a-SiO2 slab with a surface OH concentration of 4.1 per nm², reaction O-H* + O-P(NMe2)2* → (O)2P(NMe2)* + HNMe2 (later ligand exchange; following O-H* + P(NMe2)3 → O-P(NMe2)2* + HNMe2; the grafted P is bonded to one O of the surface), calculated in a cell of 1.45 square nanometers | r²SCAN+rVV10 (remark: one patch of a glass that a learned potential made) | new P-O bond length in the product: 1.69 Å